Relaxed structures from a DFT study of a Si vacancy near the interface of SiO2 on 4H-SiC(11-20)

They can include metastable forms and reference structures, such as a clean host or a free molecule. Learned potentials proposed many of the starting structures, and made any amorphous part.

A periodic cell (C80H4O57Si105, net moment 2 μB), relaxed in r2SCAN:
246
Lattice="10.6618 0 0 0 10.0772 0 0.455 0.5969 26.1351" pbc="T T T"
C 8.071 2.095 0.53
Si 2.774 0.138 0.62
C 2.79 2.06 0.58
C 6.392 9.493 0.624
Si 8.089 0.192 0.721
Si 4.531 5.17 0.72
C 4.519 7.059 0.663
Si 6.312 7.599 0.675
Si 0.984 2.615 0.768
Si 6.295 2.702 0.769
C 0.888 4.51 0.787
C 6.296 4.574 0.834
Si 9.879 5.332 0.806
C 10.015 7.201 0.751
C 1.056 9.495 0.761
Si 1.142 7.65 0.892
Si 8.986 2.708 2.147
Si 5.42 0.119 2.169
Si 0.097 0.153 2.229
Si 3.663 2.648 2.179
C 3.632 4.532 2.23
C 7.237 7.079 2.238
Si 9.012 7.75 2.246
C 3.644 9.596 2.196
C 8.985 9.638 2.236
C 0.087 2.038 2.264
C 5.427 2.007 2.251
C 8.981 4.598 2.292
Si 1.859 5.145 2.297
Si 7.206 5.197 2.336
Si 3.686 7.693 2.253
C 1.947 7.014 2.377
Si 2.776 0.155 3.747
C 2.762 2.047 3.735
C 8.104 2.067 3.732
C 6.337 9.579 3.735
Si 8.103 0.171 3.769
Si 6.314 2.646 3.774
Si 0.98 2.668 3.796
C 6.281 4.53 3.828
C 0.956 4.55 3.834
Si 4.523 5.177 3.765
Si 9.834 5.197 3.843
C 4.579 7.077 3.776
C 9.88 7.095 3.798
Si 1.003 7.704 3.829
Si 6.352 7.691 3.789
C 1.002 9.594 3.768
Si 0.113 0.16 5.313
C 5.434 2.011 5.297
C 0.109 2.053 5.33
Si 3.661 2.669 5.283
Si 8.996 2.681 5.305
C 3.637 4.56 5.293
Si 1.862 5.199 5.346
C 7.222 7.043 5.341
Si 3.675 7.724 5.305
Si 8.992 7.705 5.332
C 3.667 9.605 5.293
C 8.994 9.602 5.306
Si 5.453 10.196 5.296
C 8.923 4.563 5.392
Si 7.056 5.106 5.447
C 1.9 7.093 5.351
Si 4.614 5.258 6.745
Si 2.791 0.18 6.837
C 8.145 2.038 6.849
C 2.783 2.075 6.832
Si 6.39 2.672 6.77
C 4.567 7.133 6.84
Si 0.999 2.699 6.865
C 0.974 4.587 6.895
Si 9.83 5.231 6.901
C 9.908 7.115 6.864
Si 6.37 7.649 6.884
Si 1.022 7.737 6.873
C 1.012 9.629 6.857
C 6.367 9.568 6.857
Si 8.132 10.225 6.855
Si 3.713 2.716 8.346
C 3.77 4.603 8.331
Si 10.785 0.196 8.396
C 5.499 2.116 8.353
C 10.769 2.11 8.413
Si 8.979 2.747 8.396
Si 1.949 5.234 8.38
C 1.934 7.128 8.398
Si 9.043 7.717 8.413
Si 3.704 7.76 8.373
C 3.701 9.65 8.373
C 9.016 9.608 8.395
Si 5.487 10.267 8.368
C 8.867 4.685 8.462
C 7.307 6.921 8.46
C 7.48 5.374 8.752
C 6.526 4.699 9.807
C 2.819 2.1 9.884
C 8.147 2.087 9.932
Si 1.039 2.723 9.942
Si 6.406 2.767 9.883
C 1.071 4.607 9.929
Si 9.946 5.248 9.941
Si 4.679 5.258 9.857
C 4.62 7.141 9.888
C 9.962 7.133 9.941
Si 6.402 7.734 9.926
Si 1.063 7.764 9.935
C 6.377 9.634 9.906
C 1.037 9.66 9.93
Si 2.816 10.284 9.91
Si 8.146 10.27 9.923
C 5.496 2.131 11.439
Si 3.713 2.726 11.408
C 3.775 4.607 11.413
Si 3.742 7.755 11.423
C 3.714 9.649 11.447
Si 5.482 10.298 11.438
C 10.81 2.117 11.511
Si 9.04 2.725 11.466
C 9.084 4.612 11.471
Si 1.988 5.25 11.457
Si 7.318 5.257 11.458
C 1.969 7.144 11.458
C 7.319 7.146 11.461
Si 9.087 7.776 11.471
C 9.039 9.66 11.461
Si 10.815 10.296 11.477
C 2.781 2.079 12.896
C 4.686 7.079 12.895
C 8.123 2.087 12.996
Si 6.371 2.73 13.02
C 6.423 4.611 13.004
C 1.137 4.662 13.038
Si 4.645 5.202 12.983
Si 10.001 5.27 12.976
C 9.993 7.153 13.012
Si 1.112 7.783 13.013
Si 6.419 7.785 12.959
C 1.036 9.66 13.01
C 6.338 9.678 12.982
Si 2.803 10.275 12.984
Si 8.119 10.268 12.993
Si 1.062 2.765 13.058
Si 3.608 2.636 14.423
Si 9.013 2.772 14.442
Si 3.892 7.72 14.395
C 5.394 2.078 14.55
C 9.08 4.651 14.481
Si 7.328 5.341 14.492
C 2.112 7.245 14.532
C 7.298 7.203 14.506
Si 9.059 7.742 14.538
C 3.755 9.562 14.479
C 9.024 9.599 14.474
Si 10.735 10.257 14.515
C 10.76 2.077 14.588
C 3.769 4.539 14.573
Si 2.036 5.364 14.593
Si 5.483 10.262 14.577
H 8.535 9.977 15.379
H 2.906 2.123 15.616
O 4.789 7.298 15.732
O 1.002 5.088 15.819
O 3.094 9.516 15.807
O 6.231 9.503 15.835
O 5.511 2.731 15.864
O 6.473 5.044 15.854
Si 10.057 5.348 15.921
O 9.738 6.959 15.863
O 0.596 9.503 15.868
O 8.482 2.38 15.961
O 0.371 2.463 16.001
Si 5.025 4.321 15.981
Si 6.324 7.855 15.975
Si 1.819 8.443 15.963
Si 9.713 2.836 16.947
O 9.644 4.457 17.225
O 1.685 7.636 17.346
O 4.384 4.635 17.418
O 6.954 7.509 17.433
O 9.685 2.086 18.343
Si 7.17 8.128 18.928
Si 4.556 4.273 18.977
Si 1.74 7.791 18.95
O 8.613 8.877 18.988
O 3.317 8.023 19.236
O 5.862 9.061 19.161
O 3.985 2.807 19.256
O 6.119 4.298 19.36
O 0.637 8.909 19.366
O 3.704 10.425 19.614
O 1.401 6.456 19.814
Si 9.319 2.116 19.914
O 3.752 5.309 19.893
Si 4.41 9.023 19.867
Si 9.842 9.209 20.014
O 7.195 7.072 20.145
Si 3.292 1.745 20.227
O 1.7 1.994 20.238
O 7.765 2.435 20.16
O 9.706 0.667 20.465
O 10.164 3.217 20.735
Si 6.872 3.678 20.654
Si 2.466 5.697 20.785
Si 0.988 2.978 21.306
O 7.733 4.852 21.333
O 1.752 4.395 21.402
O 9.722 8.405 21.401
O 4.598 8.653 21.428
Si 7.167 6.337 21.587
O 3.707 1.787 21.785
O 5.806 3.227 21.758
O 3.009 6.616 22.008
O 5.646 6.348 22.158
Si 4.402 7.362 22.385
Si 4.983 2.196 22.667
O 8.101 6.986 22.734
O 0.997 2.293 22.784
Si 8.972 8.34 22.824
O 5.871 0.905 22.996
O 7.968 9.562 23.136
Si 7.164 0.641 23.931
O 8.047 2.006 23.939
O 4.392 7.87 23.916
O 4.503 2.89 24.032
O 10.109 8.256 23.979
O 10.009 3.754 24.05
Si 0.828 3.117 24.165
O 2.19 4.011 24.348
O 7.559 4.541 24.448
Si 8.614 3.284 24.755
Si 3.607 3.651 25.121
Si 3.935 8.329 25.384
Si 10.272 8.956 25.418
O 6.448 10.443 25.39
O 4.288 5.079 25.527
Si 7.732 5.769 25.525
O 7.419 7.393 25.479
O 0.94 9.93 25.535
O 3.842 9.968 25.482
O 9.122 10.095 25.533
O 0.728 2.429 25.634
H 5.986 2.866 25.734
O 9.34 5.619 25.704
O 2.445 7.721 25.71
H 1.866 5.512 26.054

A periodic cell (C80H4O57Si105, charge -1, net moment 3 μB), relaxed in r2SCAN:
246
Lattice="10.6618 0 0 0 10.0772 0 0.455 0.5969 26.1351" pbc="T T T"
C 8.12 2.136 0.524
Si 2.822 0.178 0.627
C 2.841 2.101 0.593
C 6.435 9.543 0.619
Si 8.137 0.233 0.716
Si 4.591 5.21 0.731
C 4.569 7.1 0.661
C 10.067 7.244 0.736
Si 6.361 7.647 0.665
Si 1.038 2.658 0.778
Si 6.347 2.747 0.782
C 0.954 4.554 0.782
C 6.357 4.619 0.824
Si 9.94 5.375 0.787
C 1.102 9.536 0.755
Si 1.191 7.692 0.891
Si 9.039 2.752 2.144
Si 0.144 0.194 2.23
Si 5.464 0.176 2.171
Si 3.715 2.693 2.2
C 7.288 7.133 2.218
Si 9.065 7.794 2.235
C 3.691 9.641 2.198
C 9.032 9.681 2.227
C 0.139 2.079 2.267
C 5.479 2.063 2.269
C 3.707 4.577 2.251
C 9.05 4.644 2.267
Si 1.934 5.186 2.298
Si 7.27 5.248 2.32
Si 3.737 7.736 2.257
C 2.001 7.056 2.371
C 8.148 2.111 3.718
C 6.371 9.645 3.729
Si 2.82 0.192 3.76
Si 8.143 0.219 3.761
C 2.816 2.085 3.752
Si 1.033 2.703 3.806
Si 6.368 2.708 3.802
C 1.05 4.585 3.827
C 6.37 4.595 3.825
Si 4.602 5.223 3.804
Si 9.938 5.234 3.808
C 4.63 7.123 3.778
C 9.937 7.137 3.778
Si 1.057 7.741 3.829
Si 6.396 7.759 3.766
C 1.046 9.632 3.765
Si 0.146 0.19 5.314
Si 5.484 0.195 5.31
C 0.14 2.079 5.324
C 5.491 2.107 5.347
Si 3.706 2.709 5.32
Si 9.03 2.712 5.296
C 9.041 4.598 5.314
Si 7.278 5.239 5.347
C 1.944 7.122 5.349
C 7.275 7.127 5.29
Si 3.72 7.747 5.321
Si 9.042 7.759 5.313
C 3.707 9.639 5.298
C 9.027 9.648 5.294
C 3.74 4.599 5.353
Si 1.946 5.224 5.364
Si 2.807 0.188 6.85
Si 8.132 0.184 6.842
C 2.796 2.08 6.842
C 8.132 2.077 6.828
Si 9.912 5.235 6.849
C 4.599 7.123 6.848
C 9.937 7.124 6.834
Si 6.381 7.717 6.837
C 6.369 9.611 6.839
Si 1.017 2.706 6.874
Si 6.383 2.743 6.914
C 1.026 4.591 6.876
Si 4.641 5.237 6.922
Si 1.044 7.747 6.874
C 1.025 9.638 6.852
C 6.497 4.682 6.987
C 7.463 5.364 8.031
C 8.85 4.678 8.329
C 7.298 6.91 8.303
C 5.469 2.078 8.409
C 10.748 2.102 8.401
Si 3.694 2.701 8.39
Si 8.952 2.741 8.386
C 3.701 4.583 8.404
Si 1.927 5.217 8.416
C 1.922 7.113 8.399
Si 3.703 7.726 8.393
Si 9.029 7.712 8.372
C 3.689 9.621 8.379
C 9 9.606 8.371
Si 5.471 10.255 8.387
Si 10.769 10.266 8.392
C 2.768 2.06 9.903
C 8.086 2.071 9.911
Si 0.988 2.697 9.949
C 0.976 4.582 9.92
Si 9.836 5.226 9.9
C 4.588 7.061 9.893
C 9.911 7.112 9.914
Si 6.374 7.62 9.888
Si 1.021 7.731 9.93
C 0.998 9.627 9.925
C 6.351 9.556 9.891
Si 2.781 10.242 9.916
Si 8.1 10.248 9.907
Si 6.297 2.807 10.008
Si 4.668 5.118 9.987
Si 3.645 2.66 11.448
Si 8.968 2.691 11.445
C 8.993 4.571 11.437
Si 7.138 5.109 11.399
C 7.271 7.059 11.433
Si 3.697 7.682 11.413
C 3.662 9.577 11.447
C 8.988 9.614 11.444
Si 5.433 10.214 11.44
C 5.407 2.025 11.508
C 10.747 2.075 11.509
C 3.649 4.534 11.487
Si 1.894 5.197 11.47
C 1.913 7.091 11.454
Si 9.021 7.72 11.453
Si 10.76 10.254 11.47
C 2.704 2.011 12.926
Si 9.906 5.216 12.948
C 4.629 7.007 12.898
Si 6.371 7.702 12.932
C 8.055 2.03 12.988
Si 6.295 2.66 13.046
C 6.328 4.531 13.044
C 1.045 4.608 13.049
Si 4.562 5.13 13.01
C 9.932 7.098 12.995
Si 1.051 7.726 13.003
C 0.978 9.603 13.006
C 6.289 9.597 12.981
Si 2.748 10.211 12.984
Si 8.061 10.209 12.975
Si 0.989 2.712 13.06
Si 3.538 2.569 14.449
Si 8.942 2.713 14.432
Si 3.838 7.654 14.39
C 9.006 4.591 14.469
Si 7.252 5.273 14.486
C 7.239 7.133 14.494
C 2.052 7.186 14.53
Si 8.994 7.684 14.513
C 3.702 9.495 14.475
C 8.965 9.539 14.461
Si 10.674 10.199 14.507
C 5.327 2.011 14.581
C 10.687 2.019 14.585
C 3.689 4.475 14.608
Si 1.96 5.304 14.596
Si 5.429 10.195 14.572
H 8.471 9.917 15.364
H 2.841 2.056 15.645
O 4.735 7.24 15.738
O 0.928 5.041 15.83
O 9.674 6.91 15.848
O 6.178 9.44 15.835
O 3.04 9.459 15.805
O 5.443 2.672 15.898
O 6.413 4.994 15.872
Si 9.981 5.298 15.9
Si 1.763 8.389 15.949
O 0.539 9.449 15.866
O 8.416 2.324 15.963
O 0.306 2.413 15.998
Si 4.965 4.267 15.99
Si 6.275 7.792 15.96
Si 9.649 2.796 16.933
O 9.565 4.416 17.214
O 1.645 7.596 17.349
O 4.345 4.607 17.439
O 6.922 7.471 17.429
O 9.651 2.066 18.345
Si 1.726 7.793 18.941
Si 7.159 8.115 18.905
Si 4.556 4.285 18.993
O 8.606 8.865 18.969
O 5.859 9.058 19.146
O 3.305 8.041 19.214
O 4.011 2.819 19.317
O 6.123 4.333 19.37
O 0.63 8.922 19.352
O 3.715 10.436 19.633
O 1.4 6.481 19.846
Si 9.307 2.113 19.915
O 3.752 5.33 19.907
Si 4.408 9.023 19.851
Si 9.831 9.208 19.995
O 7.759 2.453 20.18
O 7.193 7.087 20.15
Si 3.308 1.747 20.263
O 1.716 1.992 20.263
O 9.68 0.66 20.466
O 10.169 3.203 20.738
Si 6.875 3.706 20.66
Si 2.469 5.712 20.801
Si 0.992 2.983 21.315
O 7.747 4.873 21.341
O 1.748 4.407 21.406
O 9.729 8.401 21.385
O 4.601 8.646 21.412
Si 7.181 6.359 21.594
O 3.724 1.783 21.823
O 5.801 3.266 21.762
O 3.022 6.617 22.033
O 5.663 6.36 22.173
Si 4.416 7.373 22.391
Si 5.009 2.219 22.681
O 8.114 7.016 22.74
O 1.02 2.311 22.798
Si 8.999 8.365 22.819
O 5.921 0.94 22.988
O 8.009 9.598 23.129
Si 7.212 0.681 23.927
O 8.095 2.047 23.929
O 4.423 7.908 23.912
O 10.147 8.297 23.965
O 4.551 2.912 24.053
O 10.059 3.792 24.055
Si 0.876 3.15 24.173
O 2.245 4.035 24.343
O 7.609 4.581 24.442
Si 8.66 3.322 24.756
Si 3.656 3.684 25.137
Si 3.981 8.369 25.386
Si 10.32 8.998 25.407
O 6.493 10.491 25.382
O 4.338 5.113 25.541
Si 7.786 5.814 25.514
O 7.464 7.437 25.465
O 0.985 9.976 25.526
O 3.89 10.009 25.484
O 9.165 10.134 25.524
O 0.778 2.472 25.644
O 9.397 5.673 25.681
O 2.49 7.764 25.704
H 6.032 2.905 25.752
H 1.938 5.548 26.049

A periodic cell (C80H4O57Si105, charge -1, net moment 3 μB), relaxed in r2SCAN:
246
Lattice="10.6618 0 0 0 10.0772 0 0.455 0.5969 26.1351" pbc="T T T"
C 8.083 2.105 0.527
Si 2.787 0.144 0.63
C 2.801 2.068 0.584
C 6.403 9.504 0.625
Si 8.101 0.201 0.725
Si 4.549 5.176 0.725
C 4.534 7.066 0.665
C 10.03 7.211 0.749
Si 6.328 7.609 0.676
Si 0.996 2.624 0.778
Si 6.306 2.713 0.772
C 0.906 4.52 0.785
C 6.314 4.584 0.819
Si 9.895 5.34 0.804
C 1.068 9.503 0.765
Si 1.157 7.657 0.899
Si 5.431 0.133 2.176
Si 0.108 0.162 2.237
C 5.439 2.019 2.25
Si 3.675 2.656 2.189
Si 8.996 2.722 2.154
C 3.655 4.539 2.232
C 7.252 7.091 2.23
Si 9.025 7.76 2.25
C 3.657 9.602 2.2
C 8.996 9.649 2.236
C 0.095 2.046 2.266
C 8.999 4.611 2.283
Si 1.885 5.15 2.3
Si 7.22 5.208 2.33
Si 3.703 7.698 2.264
C 1.965 7.022 2.379
C 2.767 2.045 3.736
C 8.111 2.081 3.73
C 6.344 9.594 3.734
Si 2.787 0.156 3.759
Si 8.109 0.187 3.773
Si 0.989 2.676 3.802
Si 6.322 2.665 3.787
C 6.305 4.545 3.806
C 0.983 4.556 3.825
Si 4.548 5.181 3.783
Si 9.87 5.208 3.834
C 4.597 7.082 3.781
C 9.899 7.109 3.793
Si 1.019 7.711 3.836
Si 6.371 7.706 3.788
C 1.011 9.601 3.773
Si 5.459 0.136 5.305
Si 0.116 0.172 5.318
C 5.432 2.024 5.296
C 0.109 2.061 5.333
Si 3.668 2.674 5.287
Si 8.99 2.702 5.314
C 3.643 4.555 5.294
C 7.25 7.072 5.318
Si 3.696 7.703 5.327
Si 9 7.728 5.324
C 3.677 9.596 5.301
C 8.999 9.625 5.311
C 8.984 4.582 5.356
Si 7.128 5.123 5.421
Si 1.881 5.199 5.352
C 1.91 7.094 5.357
Si 2.794 0.176 6.841
C 2.782 2.072 6.838
Si 6.307 2.81 6.789
Si 4.664 5.129 6.794
Si 8.111 0.18 6.854
C 8.099 2.078 6.851
Si 0.999 2.701 6.869
C 0.976 4.588 6.9
Si 9.836 5.234 6.889
C 4.585 7.074 6.85
C 9.908 7.122 6.861
Si 6.373 7.627 6.87
Si 1.024 7.736 6.875
C 1.012 9.629 6.86
C 6.362 9.562 6.86
Si 10.775 0.196 8.393
C 5.476 2.086 8.38
C 10.755 2.108 8.413
Si 3.702 2.71 8.363
Si 8.959 2.748 8.386
C 3.709 4.592 8.378
Si 1.934 5.225 8.396
C 1.928 7.121 8.402
Si 3.709 7.734 8.362
Si 9.034 7.718 8.406
C 3.695 9.629 8.376
C 9.005 9.613 8.391
Si 5.478 10.263 8.37
C 8.858 4.684 8.457
C 7.304 6.912 8.459
C 7.472 5.368 8.758
C 6.51 4.688 9.809
C 2.795 2.083 9.896
C 8.133 2.082 9.934
Si 1.02 2.717 9.943
Si 6.385 2.751 9.88
C 1.04 4.6 9.942
Si 4.654 5.242 9.861
Si 9.925 5.242 9.938
C 4.611 7.127 9.895
C 9.951 7.129 9.941
Si 6.393 7.722 9.921
Si 1.053 7.757 9.931
C 6.37 9.618 9.91
C 1.024 9.651 9.932
Si 2.806 10.27 9.907
Si 8.134 10.264 9.919
C 5.48 2.12 11.449
Si 3.697 2.713 11.41
C 3.757 4.594 11.428
Si 3.732 7.743 11.42
Si 5.471 10.286 11.434
C 10.791 2.107 11.517
Si 9.022 2.717 11.462
C 9.064 4.604 11.474
Si 1.97 5.238 11.457
Si 7.299 5.246 11.454
C 1.958 7.134 11.461
C 7.308 7.135 11.464
Si 9.074 7.768 11.466
C 3.703 9.636 11.451
C 9.027 9.652 11.463
Si 10.802 10.287 11.474
C 2.765 2.068 12.904
C 4.675 7.068 12.9
C 8.106 2.077 13
Si 6.354 2.72 13.021
C 6.407 4.601 13.01
C 1.121 4.652 13.044
Si 4.629 5.19 12.985
Si 9.984 5.26 12.973
C 9.981 7.143 13.013
Si 1.1 7.773 13.009
Si 6.407 7.774 12.956
C 1.024 9.649 13.013
C 6.325 9.667 12.985
Si 2.791 10.264 12.982
Si 8.106 10.259 12.99
Si 1.046 2.755 13.057
Si 3.592 2.626 14.427
Si 8.998 2.762 14.442
Si 3.881 7.71 14.395
C 9.066 4.642 14.484
Si 7.313 5.332 14.491
C 2.099 7.236 14.535
C 7.286 7.193 14.508
Si 9.047 7.733 14.533
C 3.744 9.552 14.48
C 9.012 9.589 14.474
Si 10.723 10.247 14.513
C 5.379 2.069 14.556
C 10.745 2.067 14.589
C 3.754 4.529 14.581
Si 2.021 5.354 14.593
Si 5.471 10.253 14.575
H 8.523 9.967 15.38
H 2.896 2.116 15.624
O 4.778 7.292 15.738
O 0.989 5.083 15.826
O 3.082 9.509 15.81
O 6.219 9.496 15.838
O 5.501 2.723 15.872
O 6.46 5.038 15.858
Si 10.043 5.342 15.918
O 9.724 6.952 15.865
O 0.583 9.495 15.87
O 8.47 2.372 15.967
O 0.359 2.455 16.005
Si 5.013 4.313 15.979
Si 6.314 7.848 15.971
Si 1.807 8.436 15.958
Si 9.702 2.833 16.946
O 9.632 4.453 17.228
O 1.679 7.633 17.348
O 4.378 4.632 17.422
O 6.947 7.509 17.434
O 9.68 2.088 18.346
Si 1.74 7.794 18.948
Si 7.169 8.13 18.925
Si 4.559 4.276 18.979
O 8.613 8.88 18.989
O 3.318 8.029 19.233
O 5.864 9.067 19.164
O 3.988 2.812 19.267
O 6.123 4.301 19.361
O 0.638 8.914 19.366
O 3.706 10.43 19.616
O 1.407 6.463 19.82
Si 9.322 2.12 19.917
O 3.759 5.316 19.896
Si 4.411 9.027 19.867
Si 9.843 9.212 20.015
O 7.196 7.077 20.144
Si 3.297 1.747 20.236
O 1.706 1.994 20.246
O 7.768 2.442 20.17
O 9.708 0.67 20.466
O 10.171 3.219 20.738
Si 6.874 3.686 20.659
Si 2.473 5.702 20.789
Si 0.994 2.98 21.314
O 7.737 4.861 21.332
O 1.759 4.398 21.399
O 9.729 8.408 21.401
O 4.597 8.657 21.428
Si 7.172 6.347 21.59
O 3.718 1.784 21.791
O 5.804 3.239 21.759
O 3.016 6.62 22.012
O 5.651 6.358 22.159
Si 4.407 7.371 22.394
Si 4.992 2.203 22.676
O 8.109 6.998 22.731
O 1.008 2.297 22.789
Si 8.982 8.352 22.83
O 5.89 0.917 22.992
O 7.979 9.575 23.129
Si 7.181 0.654 23.936
O 8.063 2.02 23.932
O 4.398 7.883 23.918
O 4.512 2.896 24.036
O 10.024 3.759 24.046
O 10.122 8.272 23.978
Si 0.842 3.125 24.173
O 2.207 4.015 24.341
O 7.581 4.556 24.435
Si 8.629 3.295 24.761
Si 3.619 3.658 25.133
Si 3.948 8.338 25.396
Si 10.284 8.967 25.425
O 6.461 10.455 25.387
O 4.301 5.087 25.527
Si 7.748 5.78 25.521
O 7.434 7.406 25.471
O 0.949 9.944 25.536
O 3.855 9.978 25.485
O 9.13 10.104 25.53
O 0.741 2.441 25.638
H 6.003 2.879 25.732
O 9.359 5.633 25.693
O 2.457 7.733 25.709
H 1.886 5.518 26.052

A periodic cell (C80H4O57Si105, charge +2), relaxed in HSE06:
246
Lattice="10.6618 0 0 0 10.0772 0 0.455 0.5969 26.1351" pbc="T T T"
Si 2.798 0.152 0.633
C 2.829 2.075 0.608
C 8.102 2.113 0.56
C 6.415 9.519 0.636
Si 8.116 0.211 0.734
C 4.55 7.075 0.686
Si 6.339 7.62 0.696
Si 1.026 2.634 0.777
Si 6.333 2.726 0.799
C 0.938 4.531 0.815
Si 4.575 5.188 0.757
Si 9.926 5.353 0.815
C 10.048 7.22 0.768
C 1.077 9.512 0.767
C 6.34 4.596 0.883
Si 1.174 7.67 0.908
Si 9.021 2.727 2.147
Si 5.445 0.148 2.173
Si 0.124 0.172 2.23
Si 3.696 2.666 2.199
C 3.672 9.616 2.216
C 5.459 2.037 2.292
C 0.119 2.055 2.278
C 3.689 4.55 2.284
C 9.03 4.618 2.305
Si 1.917 5.162 2.311
C 7.271 7.108 2.275
Si 3.716 7.714 2.261
Si 9.048 7.773 2.251
C 9.012 9.657 2.255
Si 7.255 5.225 2.364
C 1.984 7.032 2.4
C 8.126 2.086 3.737
Si 2.796 0.168 3.753
Si 8.122 0.196 3.763
C 2.792 2.06 3.762
Si 1.011 2.678 3.799
Si 6.349 2.685 3.8
Si 4.575 5.199 3.816
Si 9.921 5.212 3.819
C 4.608 7.098 3.804
C 9.917 7.112 3.811
Si 1.038 7.721 3.835
Si 6.367 7.734 3.793
C 1.025 9.608 3.779
C 6.351 9.617 3.753
C 1.027 4.56 3.851
C 6.347 4.576 3.901
Si 0.127 0.168 5.304
Si 5.45 0.175 5.283
C 0.116 2.056 5.333
C 5.455 2.077 5.343
Si 3.67 2.687 5.305
Si 9.014 2.685 5.282
C 9.017 4.57 5.338
Si 3.7 7.726 5.317
Si 9.023 7.74 5.318
C 3.683 9.613 5.31
C 9.007 9.623 5.31
C 3.706 4.577 5.375
Si 1.902 5.204 5.372
Si 7.269 5.198 5.413
C 1.917 7.099 5.379
C 7.259 7.096 5.382
Si 2.78 0.169 6.835
Si 8.125 0.176 6.827
C 2.769 2.063 6.839
C 8.116 2.058 6.835
Si 6.338 7.788 6.834
C 6.346 9.637 6.847
Si 6.348 2.641 6.877
Si 0.991 2.689 6.86
C 0.959 4.578 6.901
Si 4.604 5.195 6.918
Si 9.827 5.2 6.871
C 4.613 7.092 6.878
C 9.863 7.099 6.879
Si 1.015 7.731 6.883
C 1 9.617 6.857
C 6.474 4.604 7.093
C 5.434 2.058 8.392
C 10.756 2.083 8.405
Si 8.973 2.646 8.383
Si 3.648 2.68 8.371
C 3.657 4.567 8.388
C 8.752 4.605 8.391
C 7.232 4.723 8.396
Si 1.88 5.207 8.402
C 1.91 7.101 8.399
Si 3.68 7.731 8.373
Si 9.038 7.789 8.39
C 3.669 9.613 8.374
C 8.991 9.638 8.38
Si 5.432 10.251 8.373
Si 10.783 10.258 8.388
C 6.478 4.6 9.7
C 2.763 2.059 9.892
C 8.11 2.058 9.925
Si 6.343 2.641 9.912
C 0.97 4.58 9.913
Si 4.611 5.194 9.856
Si 9.838 5.2 9.91
C 4.628 7.09 9.855
C 9.879 7.097 9.895
Si 1.022 7.735 9.917
Si 6.362 7.782 9.899
C 0.994 9.623 9.92
C 6.343 9.637 9.895
Si 2.774 10.245 9.912
Si 8.12 10.252 9.928
Si 0.989 2.693 9.951
Si 3.656 2.686 11.415
C 3.719 4.569 11.402
C 9.035 4.571 11.446
Si 1.923 5.213 11.442
Si 7.285 5.199 11.379
C 1.931 7.106 11.427
C 7.287 7.099 11.365
Si 3.712 7.716 11.411
C 3.676 9.605 11.432
C 9.002 9.622 11.444
Si 5.432 10.259 11.446
C 5.44 2.085 11.451
C 10.765 2.079 11.503
Si 9.001 2.685 11.47
Si 9.054 7.742 11.455
Si 10.779 10.26 11.473
C 2.735 2.038 12.888
C 6.38 4.578 12.92
C 4.65 7.038 12.866
Si 6.376 7.744 12.918
C 8.081 2.048 12.981
Si 6.333 2.695 13.017
C 1.096 4.624 13.015
Si 4.598 5.161 12.97
Si 9.964 5.232 12.954
C 9.963 7.114 12.971
Si 1.084 7.747 13.001
C 1 9.622 12.989
C 6.302 9.634 12.955
Si 2.764 10.236 12.979
Si 8.081 10.23 12.983
Si 1.018 2.726 13.055
Si 3.572 2.599 14.416
Si 8.98 2.734 14.433
C 9.041 4.613 14.441
Si 7.296 5.306 14.428
C 7.267 7.164 14.445
Si 3.863 7.687 14.378
C 8.99 9.559 14.449
C 5.36 2.049 14.538
C 2.083 7.21 14.509
Si 9.027 7.704 14.503
C 3.715 9.529 14.467
Si 10.7 10.222 14.501
C 10.726 2.043 14.579
C 3.733 4.5 14.552
Si 2.002 5.332 14.575
Si 5.444 10.226 14.561
H 8.502 9.928 15.359
H 2.87 2.084 15.606
O 4.774 7.263 15.693
O 5.458 2.684 15.837
O 6.433 4.99 15.766
O 0.958 5.057 15.781
O 9.701 6.923 15.812
O 0.568 9.461 15.835
O 3.066 9.475 15.772
O 6.213 9.464 15.79
O 8.458 2.346 15.945
Si 10.016 5.316 15.89
O 0.333 2.441 15.959
Si 4.993 4.279 15.969
Si 6.304 7.821 15.95
Si 1.791 8.408 15.959
Si 9.688 2.812 16.932
O 9.6 4.433 17.183
O 1.665 7.615 17.339
O 4.388 4.612 17.403
O 6.954 7.486 17.392
O 9.699 2.085 18.329
Si 1.704 7.808 18.95
Si 7.155 8.102 18.905
Si 4.541 4.301 18.983
O 8.585 8.866 18.97
O 5.834 9.008 19.118
O 3.264 8.097 19.228
O 3.938 2.861 19.287
O 0.587 8.915 19.324
O 6.099 4.32 19.371
O 3.791 10.48 19.628
O 3.74 5.38 19.845
O 1.384 6.484 19.829
Si 9.322 2.128 19.901
Si 4.403 9.036 19.862
Si 9.807 9.214 19.997
O 7.775 2.481 20.12
O 7.194 7.06 20.128
Si 3.307 1.763 20.259
O 1.71 1.955 20.28
O 9.665 0.669 20.441
Si 6.879 3.702 20.648
O 10.183 3.208 20.729
Si 2.465 5.718 20.774
Si 1.003 2.982 21.307
O 7.736 4.871 21.337
O 1.776 4.395 21.369
O 9.716 8.434 21.4
O 4.591 8.655 21.419
Si 7.172 6.356 21.584
O 3.725 1.818 21.816
O 5.841 3.227 21.768
O 3.017 6.613 22.01
O 5.656 6.372 22.163
Si 4.403 7.371 22.381
Si 5.008 2.219 22.684
O 8.1 7.017 22.73
O 1.014 2.336 22.803
Si 8.982 8.362 22.826
O 5.888 0.928 23.037
O 7.99 9.582 23.176
O 4.392 7.878 23.92
Si 7.184 0.661 23.954
O 8.071 2.02 23.987
O 10.121 8.275 23.987
O 4.546 2.924 24.056
O 10.036 3.774 24.096
Si 0.858 3.144 24.183
O 2.221 4.032 24.391
O 7.582 4.553 24.504
Si 8.643 3.3 24.781
Si 3.645 3.671 25.14
Si 3.958 8.339 25.387
Si 10.301 8.972 25.419
O 6.481 10.463 25.425
O 7.457 7.403 25.526
O 3.872 9.974 25.512
O 4.324 5.088 25.586
Si 7.773 5.784 25.561
O 0.972 9.939 25.562
O 9.156 10.106 25.567
O 0.767 2.45 25.655
O 9.379 5.635 25.73
O 2.477 7.731 25.741
H 6.005 2.886 25.778
H 1.914 5.53 26.077
